{"compound": "barium gallium tin hydride BaGaSnH", "space_group": "No. 156", "method": "PBE", "remark": "without LO-TO splitting", "highest optical phonon frequency at Γ [cm^-1]": 1126}
{"compound": "indium gallium antimonide InGaSb2", "space_group": "No. 156", "system": "lattice parameters set to InAlSb2 values", "method": "PBEsol", "K_0 [GPa]": 44}
{"compound": "MgZn2-type Fe2Hf", "method": "PBE", "mean density of states in a window of roughly ±0.4 eV centred on E_F [states/eV per atom]": 0.810, "spin polarisation near the Fermi level [%]": -5.56, "largest local magnetic moment (spin contribution) [Bohr magnetons]": 1.811}
{"compound": "potassium thallium iodide KTlI2", "space_group": "No. 164", "method": "SevenNet-l3i5 (machine-learned potential)", "remark": "without LO-TO splitting", "highest optical phonon frequency at Γ [cm^-1]": 100}
{"compound": "AuCuSn2 intermetallic", "space_group": "No. 187", "system": "+1.6% (0001) biaxial strain, out-of-plane dimension fixed", "method": "MACE-MPA-0 (machine-learned potential)", "energy difference ΔE with respect to the unstrained lattice [meV/atom]": 5.104, "average in-plane stress (tensile positive) [GPa]": 2.261}
{"compound": "MgZn5Se6", "space_group": "P3m1", "system": "+0.8% biaxial strain in the (10-10) plane", "method": "LDA", "calculated minimum direct band gap [eV]": 1.290}
{"compound": "wurtzite BAs", "space_group": "P63mc", "system": "-1% biaxial strain in the (0001) plane", "method": "GFN1-xTB (tight binding)", "energy difference ΔE with respect to the unstrained lattice [meV/atom]": 3.460, "average in-plane stress (tensile positive) [GPa]": -4.364}
{"compound": "O3-RhNaO2", "system": "under biaxial strain of -3% in the (0001) plane", "method": "PBEsol", "remark": "without LO-TO splitting", "highest optical phonon frequency at Γ [cm^-1]": 537}
{"compound": "GaInAsSb", "space_group": "No. 6", "system": "under biaxial strain of -3% in the (010) plane", "method": "PBEsol", "mean atomic volume [Å³ per atom]": 27}
{"compound": "cobalt nickel iodide CoNiI4", "space_group": "No. 12", "system": "under biaxial strain of +2% in the (100) plane", "method": "rev-vdW-DF2", "mean atomic volume [Å³ per atom]": 28}
{"compound": "PbSiGe2", "space_group": "No. 25", "method": "LDA", "mean atomic volume [Å³ per atom]": 25}
{"compound": "Li4Au2SiSn", "space_group": "No. 160", "method": "MACE-MPA-0 (machine-learned potential)", "remark": "without LO-TO splitting", "highest optical phonon frequency at Γ [cm^-1]": 367}